Simulation summary

NaLiBr2 (space group P4/mmm) by r²SCANh (remark: doubtful: it includes the strain energy of another functional's geometry) → ΔE_mix vs. Fm-3m NaBr and Fm-3m LiBr 24.03 meV/atom